First-principles data

Compound  System  Theory  Remark  Result
sapphire (Al2O3)  defect pair of F replacing O and the O vacancy, q = 0, S = 1/2, approximately C1 symmetry  HSE06  -  N↑ − N↓ summed over all Al atoms 0.69 electrons; N↑ − N↓ summed over all F atoms 0.09 electrons; N↑ − N↓ summed over all O atoms 0.23 electrons
wurtzite AlN  defect pair of O replacing N and the Al vacancy, spin-3/2 center with charge +1, near-Cs symmetry  r2SCAN on HSE06 geometries  a state with opposed spins is lower; the ground state is unsure  N↑ − N↓ summed over all Al atoms 0.01 electrons; N↑ − N↓ summed over all N atoms 2.97 electrons; N↑ − N↓ summed over all O atoms 0.02 electrons